Compound & Space group & Functional & Result \\
\hline
RbAu$_{5}$ & P6/mmm, #191 & r²SCAN & Fermi-level density of states g(E$_{F}$) in the presence of SOC 0.23 per eV per atom \\
TlBi$_{2}$InO$_{6}$ & R3, #146 & r2SCAN shifted to the HSE06 gap & refractive index perpendicular to the c axis at 589 nm 2.49; refractive index n$_{c}$ at 589 nm 2.37 \\
LaPdGa$_{2}$Al$_{4}$ & P4/mmm, #123 & r²SCAN & formation energy -0.67 eV/atom \\
Zr$_{4}$MoIr$_{3}$ & I4/mmm, #139 & r²SCAN & mean atomic volume 17.9 A^3/atom \\